Simulation summary

monoclinic NiCu2Sn4 (C2/m, #12)
functional: DFT-r2SCAN
modulus of elasticity in shear: 42.3 GPa
modulus of elasticity in tension: 110 GPa
Poisson's ratio: 0.30
ρ: 8.28 g/cm³
K: 89.6 GPa
universal elastic anisotropy index: 0.54

orthorhombic Ca2Ag5Zn5 (Pmmm, #47)
functional: DFT-r2SCAN
modulus of elasticity in shear: 30.1 GPa
modulus of elasticity in tension: 79.7 GPa
Poisson's ratio: 0.32
ρ: 6.97 g/cm³
K: 74.9 GPa
universal elastic anisotropy index: 0.10

tetragonal MoRh4Pt3 (I4/mmm, #139)
functional: DFT-r2SCAN
modulus of elasticity in shear: 132 GPa
modulus of elasticity in tension: 343 GPa
Poisson's ratio: 0.29
ρ: 15.7 g/cm³
K: 277 GPa
universal elastic anisotropy index: 0.21

triclinic Nd2Cu(SO4)2(TeO3)2 (P-1, #2)
functional: DFT-r2SCAN
modulus of elasticity in shear: 30.1 GPa
modulus of elasticity in tension: 75.8 GPa
Poisson's ratio: 0.26
ρ: 5.01 g/cm³
K: 49.6 GPa
universal elastic anisotropy index: 1.1